Computed values

Crystal & System & Functional & Remark & gas-phase electronic contribution to the activation free energy at 25 °C [kJ mol⁻¹] & Solvation contribution to the Gibbs free energy of activation (implicit solvent, 25 °C) [kJ mol⁻¹] & ΔZPE term of the free-energy barrier ΔG‡ at 25 °C [kJ mol⁻¹] & Thermal enthalpy term ΔH‡_therm of the Gibbs energy of activation at 25 °C [kJ mol⁻¹] & ΔG‡ − ΔH‡ at 25 °C (entropic term, −TΔS‡) [kJ mol⁻¹] \\
\hline
hydrolysis of the Si–N bond in the silicon nitride cluster model Si(NH$_2$)$_2$(OH)-N(SiH$_3$)$_2$ by water in aqueous solution & 3 further explicit waters, in pure water, associative path & ωB97M-V/SMD//B3LYP-D4 & this method missed its lab check; probably overstates the barrier, as another protonated group would leave first; ωB97M-V's Si-N barriers are far below those from measured etch rates & -20.7 & 94.4 & -11.3 & -6.5 & 18.4 \\
oxidation of the Si–Ge bond in the SiGe cluster model SiH$_3$-GeH$_3$ by H$_2$O$_2$ in aqueous solution & 3 further explicit waters, etchant at 1 mol/L, multistep oxidation & ωB97M-V/SMD//B3LYP-D4 & this method missed its lab check; ωB97M-V's barriers for Ge and SiGe are far above those from measured etch rates & 94.9 & -4.1 & -3.2 & -2.3 & 51.8 \\
aqueous-phase Si–F scission of SiF$_3$-F by NH$_3$ & 3 further explicit waters, etchant at 1 mol/L, associative path & ωB97M-V/SMD//B3LYP-D4 & this method missed its lab check & 60.3 & 13.0 & -3.3 & -5.2 & 10.9 \\
the aqueous cleavage of the Ge-N bond of Ge(OH)3-NHGeH3 (a cluster model of germanium oxynitride) by F⁻ & 3 further explicit waters, etchant at 1 mol/L, associative path & ωB97M-V/SMD//B3LYP-D4 & this method missed its lab check & -88.7 & 58.8 & 10.0 & -9.2 & 77.7 \\
H$_3$O⁺-mediated Si–N bond hydrolysis in Si(NH$_2$)$_3$–NHCH$_3$ (SiCN cluster model) in aqueous solution & 3 further explicit waters, etchant at 1 mol/L, associative path & ωB97M-V/SMD//B3LYP-D4 & this method missed its lab check; probably overstates the barrier, as another protonated group would leave first; ωB97M-V's Si-N barriers are far below those from measured etch rates & 44.0 & 11.3 & -10.1 & 1.4 & -4.9 \\
aqueous cleavage of the Si-C bond of Si(OH)3-CH2NH2 (a cluster model of a low-k film, as made or after a plasma) by F⁻ & 3 further explicit waters, etchant at 1 mol/L, associative path & ωB97M-V/SMD//B3LYP-D4 & this method missed its lab check & 7.9 & 34.4 & 14.0 & -3.6 & 59.4 \\
the aqueous cleavage of the Si-O bond of Si(OSiH3)(CH3)2-OSiH3 (a cluster model of a low-k organosilicate) by OH⁻ & 3 further explicit waters, etchant at 1 mol/L, associative path & ωB97M-V/SMD//B3LYP-D4 & this method missed its lab check & -77.8 & 67.3 & 14.5 & -4.5 & 63.5 \\
the aqueous cleavage of the Si-O bond of Si(OH)3-OSiH3 (a cluster model of SiO2) by H2F3⁻ & 3 further explicit waters, etchant at 1 mol/L, associative path & ωB97M-V/SMD//B3LYP-D4 & this method missed its lab check & -88.4 & 63.5 & 13.6 & -1.0 & 58.1 \\